Calculations on the reaction [C2H3O2]* + RuCp2 → C5H5* + [C2H3O2]Ru(C5H5) (RuCp2 = bis(cyclopentadienyl)ruthenium) at a full inhibitor layer of acetic acid (bound by AcOH + OH* → C2H3O2* + H2O; 0.7 per nm²) on methylated a-SiO2 slab modeling SiOCH, bearing 2.8 Si-CH3 groups and 1.4 OH groups per nm² (lateral cell area: 1.45 nm²) with ωB97M-V//r2SCAN+rVV10 (remark: not checked against measurements; a higher saddle may lie on the way; from a constrained structure, not a true saddle; one patch of a glass that a learned potential made; the slab may have a lower form) yield a saddle-point energy relative to the isolated reactants of 3.15 eV and a transition-state energy relative to the adsorbed state of 3.79 eV. With r2SCAN+rVV10, we obtain for the reaction Mo(NtBu)2(NMe2)2 → Mo(NtBu)2(NMe2)* + NMe2* (Mo(NtBu)2(NMe2)2 = bis(tert-butylimido)bis(dimethylamido)molybdenum) at a full inhibitor layer of (dimethylamino)trimethylsilane (bound by SiMe3(NMe2) → SiC5H14N* + ½ H2; 2.0 per nm²), less one molecule per cell, on W (110), bare (lateral cell area: 1.48 nm²) (remark: not checked against measurements; an unconfirmed saddle; the inhibitors move aside, over an unknown barrier) a saddle-point energy relative to the isolated reactants of -3.09 eV, a transition-state energy relative to the adsorbed state of 0.25 eV and a change in transition-state energy due to the inhibitor (inhibited − uninhibited, most favorable site on each) of 2.35 eV. Calculations on the reaction [C4H12NSi]* + Ru(tmm)(CO)3 → [C4H12NSi]Ru(tmm)(CO)2* + CO (Ru(tmm)(CO)3 = tricarbonyl(trimethylenemethane)ruthenium) at a full inhibitor layer of bis(dimethylamino)dimethylsilane (bound by SiMe2(NMe2)2 + H* → SiC4H12N* + C2H7N; 1.7 per nm²) on amorphous HfO2 with 6.7×10¹⁴ OH/cm² (lateral cell area: 1.19 nm²) with ωB97M-V//r2SCAN+rVV10 (remark: not checked against measurements; an unconfirmed saddle; one patch of a glass that a learned potential made) yield a saddle-point energy relative to the isolated reactants of 1.25 eV and a transition-state energy relative to the adsorbed state of 1.89 eV. With rev-vdW-DF2//r2SCAN+rVV10, we obtain for the reaction O-H* + Ru(tmm)(CO)3 → O-Ru(CO)3(tmm·H)* (Ru(tmm)(CO)3 = tricarbonyl(trimethylenemethane)ruthenium) at a full inhibitor layer of trimethoxy(propyl)silane (bound by Si(nPr)(OMe)3 + H* → SiC5H13O2* + CH4O; 1.8 per nm²), less one molecule per cell, on TiN(111) capped by 1 ML O in the next-layer N positions, with one in three O bearing H (lateral cell area: 1.62 nm²) (remark: not checked against measurements; from a constrained structure, not a true saddle) a saddle-point energy relative to the isolated reactants of -0.22 eV, a transition-state energy relative to the adsorbed state of 0.46 eV and a change in transition-state energy due to the inhibitor (inhibited − uninhibited, most favorable site on each) of -1.15 eV. Calculations on the reaction [C2H3O2]* + Hf(NMe2)4 → NMe2* + [C2H3O2]Hf(NMe2)3* (Hf(NMe2)4 = tetrakis(dimethylamido)hafnium) at a full inhibitor layer of acetic acid (bound by AcOH → C2H3O2* + ½ H2; 7.6 per nm²) on Ru (0001), bare (lateral cell area: 1.57 nm²) with r2SCAN+rVV10 (remark: not checked against measurements; from a constrained structure, not a true saddle) yield a saddle-point energy relative to the isolated reactants of 4.17 eV and a transition-state energy relative to the adsorbed state of 4.75 eV. Calculations on the reaction RuCpEt(CO)2 → Ru(C5H5)Et(CO)* + CO (RuCpEt(CO)2 = dicarbonyl(cyclopentadienyl)(ethyl)ruthenium) at a full inhibitor layer of acetic acid (bound by AcOH + NH2* → C2H3O2* + NH3; 4.3 per nm²), less one molecule per cell, on amorphous Si3N4 with 4.3 NH2 and 4.3 NH per nm² (1.16 nm² cell) with r2SCAN+rVV10 (remark: not checked against measurements; an unconfirmed saddle; its edge-sharing tetrahedra may be unusually reactive; one patch of a glass that a learned potential made; the slab has a lower form) yield a saddle-point energy relative to the isolated reactants of 1.56 eV, a transition-state energy relative to the adsorbed state of 2.42 eV and a change in transition-state energy due to the inhibitor (inhibited − uninhibited, most favorable site on each) of 0.16 eV. With optB88-vdW//r2SCAN+rVV10, we obtain for the reaction MoF6 → MoF5* + F* at a full inhibitor layer of butylphosphonic acid (bound by BuPO3H2 + OH* → PC4H10O3* + H2O; 5.4 per nm²) on amorphous Al2O3 with 7.2×10¹⁴ OH/cm² (lateral cell area: 1.11 nm²) (remark: not checked against measurements; from a constrained structure, not a true saddle; one patch of a glass that a learned potential made; the reference layer relaxed to a lower form; the slab has a lower form) a saddle-point energy relative to the isolated reactants of 5.50 eV, a transition-state energy relative to the adsorbed state of 5.99 eV and a change in transition-state energy due to the inhibitor (inhibited − uninhibited, most favorable site on each) of 7.13 eV. Calculations on the reaction O-H* + Ru(EtCp)2 → O-Ru(EtCp)* + EtCpH (Ru(EtCp)2 = bis(ethylcyclopentadienyl)ruthenium) at a full inhibitor layer of trimethoxy(propyl)silane (bound by Si(nPr)(OMe)3 + H* → SiC5H13O2* + CH4O; 2.3 per nm²), less one molecule per cell, on hydroxylated ZrO2(-111) in the monoclinic phase, with 4.5 bridging OH/nm² (lateral cell area: 1.33 nm²) with ωB97M-V//r2SCAN+rVV10 (remark: not checked against measurements) yield a saddle-point energy relative to the isolated reactants of 1.96 eV, a transition-state energy relative to the adsorbed state of 3.35 eV, a change in transition-state energy due to the inhibitor (inhibited − uninhibited, most favorable site on each) of 0.95 eV, a ΔE, separated reactants → adsorbed products of 1.38 eV and a reaction energy from the separated reactants to the separated products of 1.10 eV.